First-principles data

## Be7C2N2 (P-4m2)
r²SCAN+rVV10 results
density: 2.56 g/cm³
cohesive energy: 5.39 eV/atom